{"compound": "amorphous Ga-Zn oxide (Ga:Zn = 5:1)", "system": "Ga atom (bonded to 4 O; 3.10 Å from the defect) at interstitial H (charge -1; as H on metal; nearest metals Ga at 1.7 Å, Zn at 1.7 Å, Ga at 3.0 Å, Ga at 3.1 Å and Ga at 3.2 Å)", "method": "HSE06 on r2SCAN geometries", "remark": "such values missed their lab check; a learned potential made the glass; usually not the lowest form at this charge; includes a lasting rearrangement of the glass", "⁷¹Ga NMR quadrupolar coupling parameter C_Q [MHz]": -14.2}
{"compound": "zinc selenide ZnSe", "space_group": "F-43m, no. 216", "system": "Li interstitial at the (111) ISF, charge state +1", "method": "PBEsol on r2SCAN geometries", "remark": "not checked against measurements", "minimum segregation energy over sites in the planar fault, for the side of the polar fault on which the defect has the lower energy, negative if bound to the fault [eV]": -0.040, "segregation energy (on the site near the fault that is lowest in r2SCAN, but not in this method, negative if bound, from the side of the polar fault on which the guest's energy is lower) [eV]": 0.005}
{"compound": "gaseous FeF(CO)4", "system": "name: tetracarbonylfluoroiron", "method": "G0W0@ωB97X-D3(BJ)//ωB97X-D3(BJ)", "remark": "not checked against measurements", "vertical ionization energy from occupied level 13 (counted from the HOMO, degenerate levels as one) [eV]": 15.5, "vertical ionization energy from occupied level 14 (counted from the HOMO, degenerate levels as one) [eV]": 16.6, "vertical ionization energy from occupied level 15 (counted from the HOMO, degenerate levels as one) [eV]": 17.0, "vertical ionization energy from occupied level 16 (counted from the HOMO, degenerate levels as one) [eV]": 17.5, "vertical ionization energy from occupied level 17 (counted from the HOMO, degenerate levels as one) [eV]": 19.7, "vertical ionization energy from occupied level 18 (counted from the HOMO, degenerate levels as one) [eV]": 20.2}
{"compound": "corundum (Al2O3)", "system": "Ag_Al center, M_tot = 2 μ_B at q = 0, M_tot = 1 μ_B at q = -1", "method": "r2SCAN + one-dimensional multiphonon theory with HSE06 coupling", "remark": "other routes probably dominate; depends on where the coupling is taken; such values missed their lab check badly, and real capture can be far faster", "hole-capture cross section of the -1 charge state at 300 K, direct multiphonon process [cm²]": 6.2e-21}
{"compound": "Ti(C6H6)2 on Si-terminated C54 TiSi2(111) with 8.8 preadsorbed Cl atoms per nm²", "system": "periodic surface cell of 1.82 square nanometres", "method": "RPBE//rev-vdW-DF2", "remark": "the same calculation in rev-vdW-DF2 missed its lab check on clean surfaces; the surface itself rearranges; an adsorbed state may be short-lived; the layer has a lower arrangement that the search missed; may include a further rebuilding of the surface; it binds differently on the clean surface", "weakening of adsorption relative to the clean surface (positive if weaker) [eV]": -0.37}
{"compound": "SiH3N(CH3)2* → SiH2N(CH3)2* + H* step on Ni/Si-terminated NiSi(111) carrying 1.9 preadsorbed acetylacetonate (acac) ligands per nm²", "system": "1.54 nm² cell, acac: acetylacetonate", "method": "harmonic transition-state theory on rev-vdW-DF2", "remark": "this method missed its lab check on clean surfaces' barriers; an adsorbed state may be short-lived; the saddle has no imaginary mode on a rigid slab; may be too fast, as any rise to the separated fragments isn't counted", "log10 of the rate constant of the forward reaction in s⁻¹ at 200 °C": 8.9, "log10 of the rate constant of the forward reaction in s⁻¹ at 300 °C": 9.5, "log10 of the rate constant of the forward reaction in s⁻¹ at 400 °C": 9.9}
{"compound": "SiH3CH3 adsorbed on Si-terminated CoSi2(111) precovered with 4.0 (Cp) per nm²", "system": "1.49 nm² cell", "method": "rev-vdW-DF2", "remark": "the layer has a lower arrangement that the search missed", "sum of net atomic Bader charges over the adsorbate [e]": 0.01, "change in work function due to adsorption [eV]": 0.00, "largest harmonic frequency of the adsorbed species [cm-1]": 3027}
{"compound": "Al(CH3)3Cl* → Al(CH3)2Cl* + CH3* on Mo(321)", "method": "optB88-vdW//rev-vdW-DF2", "remark": "this method puts whole depositions too far uphill", "reaction energy E_rxn, non-interacting separate adsorbates [eV]": -1.38}